Simulation summary

Task: estimate the r²SCAN+rVV10 result for an inhibitor layer of octylphosphonic acid (bound by OctPO3H2 → PC8H18O3* + ½ H2) on bare TiN(100) (1.78 nm² cell) (remark: this method missed its lab check on layers' densities and losses; its electronic state is in doubt; the layer may not be full).
Answer: saturation coverage, until sites run out or further molecules gain over 2.0 eV less than the first 5.0 molecules per nm²

Q: What does transition-state theory on rev-vdW-DF2//r²SCAN+rVV10 give for the reaction [C4H9S]* + HfCp(OMe)3 → OMe* + [C4H9S]Hf(C5H5)(OMe)2 (HfCp(OMe)3 = (cyclopentadienyl)trimethoxohafnium) at a full inhibitor layer of butanethiol (bound by BuSH → C4H9S* + ½ H2; 6.1 per nm²) on clean Cu(111) surface (1.48 nm² cell, gas at 10 Pa) (remark: not checked against measurements; a surface atom is drawn up, over an unknown barrier; an inhibitor lifts off the surface, over an unknown barrier; from a constrained structure, not a true saddle; with estimated vibrations)?
A: The Arrhenius activation energy referenced to the adsorbed state at 250 °C is 3.72 eV, the log10 of the rate constant from the adsorbed state in s⁻¹ at 250 °C is -25.4 and the lg of the reactive collision probability at the surface at 250 °C is -41.0.

Task: estimate the optB88-vdW//r²SCAN+rVV10 result for the reaction [C6H6N]* + GaMe3 → Me* + [C6H6N]GaMe2 (GaMe3 = trimethylgallium) at a full inhibitor layer of aniline (bound by aniline + OH* → C6H6N* + H2O; 4.2 per nm²) on OH-terminated amorphous HfO₂ (6.7 OH nm⁻²) (1.19 nm² cell) (remark: not checked against measurements; from a constrained structure, not a true saddle; one patch of a glass that a learned potential made).
Answer: energy of the transition state with respect to the separated reactants 1.15 eV and activation energy E_a referenced to the adsorbed state 1.80 eV

Q: What does RPBE//r²SCAN+rVV10 give for the reaction butanal → C4H7O* + H* (by C-H scission, with the H going to the surface's N) on clean c-TaN(100), distorted (1.54 nm² cell) (remark: r2SCAN+rVV10 missed its lab check on barriers; a bond of the adsorbed molecule is much longer than in the gas; its electronic state is in doubt; the ideal slab's distortion is peculiar to this cell)?
A: The activation energy E_a referenced to the adsorbed state is 1.43 eV.

Q: What does rev-vdW-DF2//r²SCAN+rVV10 give for the reaction Hf(NMe2)4 → C8H23HfN4* + H* (by C-H scission; Hf(NMe2)4 = tetrakis(dimethylamido)hafnium) at a full inhibitor layer of p-toluidine (bound by toluidine → C7H8N* + ½ H2; 1.9 per nm²) on clean Ru(0001) surface (1.57 nm² cell) (remark: not checked against measurements)?
A: The E(adsorbed products) − E(separated reactants) is 0.12 eV.

Task: estimate the transition-state theory on rev-vdW-DF2//r²SCAN+rVV10 result for the reaction O-[C3H9Si]* + NiCp2 → O-Ni(C5H5)* + [C3H9Si]C5H5 (NiCp2 = bis(cyclopentadienyl)nickel) at a full inhibitor layer of (dimethylamino)trimethylsilane (bound by SiMe3(NMe2) + H* → SiC3H9* + C2H7N; 2.8 per nm²) on OH-terminated amorphous SiO₂ (4.1 OH nm⁻²) (1.45 nm² cell, gas at 10 Pa) (remark: not checked against measurements; its electronic state is in doubt; one patch of a glass that a learned potential made; the slab has a lower form; with estimated vibrations).
Answer: log10(net TOF / s⁻¹) at 150 °C, without competing reactions -34.4, log10(net TOF / s⁻¹) at 250 °C, without competing reactions -27.8 and log10(net TOF / s⁻¹) at 350 °C, without competing reactions -23.3

Task: estimate the HSE06-D3(BJ)//r²SCAN+rVV10 result for the reaction Hf(MeCp)2Me2 → C14H19Hf* + H* (by C-H scission; Hf(MeCp)2Me2 = dimethylbis(methylcyclopentadienyl)hafnium) on amorphous MoO₃ with 4.1 OH/nm² (model of the native oxide on Mo) (1.46 nm² cell) (remark: r2SCAN+rVV10 missed its lab check on barriers; a higher saddle may lie on the way; an unconfirmed saddle; one patch of a glass that a learned potential made).
Answer: activation energy E_a referenced to the adsorbed state 1.44 eV and energy of the transition state with respect to the separated reactants 0.50 eV

Q: What does optB88-vdW//r²SCAN+rVV10 give for the reaction C8H17S* + H2O → OctSH + OH* at a full inhibitor layer of 1-octanethiol (bound by OctSH → C8H17S* + ½ H2; 6.1 per nm²) on clean W(110) surface (1.48 nm² cell) (remark: r2SCAN+rVV10 missed its lab check on layers' densities and losses; a higher saddle may lie on the way)?
A: The energy of the transition state with respect to the separated reactants is 1.15 eV.

Q: What does transition-state theory on rev-vdW-DF2//r²SCAN+rVV10 give for the reaction C2H5O* → C2H4O + H* at a full inhibitor layer of ethanol (bound by EtOH → C2H5O* + H*; 5.1 per nm²) on clean C54-TiSi₂(001) surface (1.57 nm² cell) (remark: r2SCAN+rVV10 missed its lab check on layers' densities and losses; a lower path may exist; the slab has a lower form; with estimated vibrations)?
A: The log10 of the forward reaction rate constant in s⁻¹, T = 250 °C is -2.2.

Task: estimate the transition-state theory on optB88-vdW//r²SCAN+rVV10 result for the reaction F* + Hf(MeCp)2Me(OMe) → OMe* + Hf(MeCp)2MeF (Hf(MeCp)2Me(OMe) = methoxo(methyl)bis(methylcyclopentadienyl)hafnium) on amorphous Al₂O₃ slab terminated by 7.2 F per nm² (2.22 nm² cell, gas at 10 Pa) (remark: not checked against measurements; one patch of a glass that a learned potential made; the slab has a lower form).
Answer: E_a,des of the gaseous product at 250 °C (Arrhenius) 1.26 eV and log10 of the desorption rate constant of the gaseous product in s⁻¹ at 250 °C 7.1

Q: What does transition-state theory on HSE06-D3(BJ)//r²SCAN+rVV10 give for the reaction [C2H5S2]* + Ru(tmm)(CO)3 → [C2H5S2]Ru(tmm)(CO)2* + CO (Ru(tmm)(CO)3 = tricarbonyl(trimethylenemethane)ruthenium) at a full inhibitor layer of 1,2-ethanedithiol (bound by ethanedithiol + NH2* → C2H5S2* + NH3; 3.4 per nm²) on a-Si₃N₄ with 4.3 NH₂/nm² and 4.3 NH/nm² (1.16 nm² cell, gas at 10 Pa) (remark: not checked against measurements; an unconfirmed saddle; its edge-sharing tetrahedra may be unusually reactive; one patch of a glass that a learned potential made; the reference layer relaxed to a lower form; the slab has a lower form; with estimated vibrations)?
A: The log10(k_−1/s⁻¹) for the reverse step at 250 °C is 2.2 and the lg of the reactive collision probability at the surface at 250 °C is -15.8.

Task: estimate the HSE06-D3(BJ)//r²SCAN+rVV10 result for the reaction O-H* + MoO2Cl2 → O-MoO2Cl* + HCl at a full inhibitor layer of (dimethylamino)trimethylsilane (bound by SiMe3(NMe2) + H* → SiC3H9* + C2H7N; 2.3 per nm²), less one molecule per cell, on hydroxylated rutile SnO2(110), with 4.7 terminal OH and 4.7 bridging OH per nm² (1.29 nm² cell) (remark: not checked against measurements; sensitive to the slab's thickness).
Answer: energy of the transition state with respect to the separated reactants -0.40 eV, activation energy E_a referenced to the adsorbed state 0.73 eV, E_TS(inhibited) − E_TS(uninhibited), each at its best site 0.02 eV, E(adsorbed products) − E(separated reactants) -0.74 eV and reaction energy from the separated reactants to the separated products -0.41 eV